Calculated properties

[HSE] Ti₄RuRh (P4/mmm): density of states within about 0.2 eV of the Fermi level = 0.478 states/eV per atom